1. BaAl2SiSe6 (space group P1, No. 1), +1.2% biaxial strain in the (010) plane: r2SCAN (remark: without LO-TO splitting) top optical phonon 437 cm-1
2. Mg3Te2S (space group Cc), -0.75% biaxial strain in the (001) plane: PBEsol (remark: without LO-TO splitting) top optical phonon 322 cm-1